First-principles data

At the hybrid DFT (HSE06) level, SnPb3O4 (I4mm) (remark: without LO-TO splitting) shows a highest zone-center phonon frequency of 507 cm-1.
At the SCAN+rVV10 level, CSe2 (No. 64) (pressure: 4.5 GPa) shows a volume of 21.9 Å³/atom.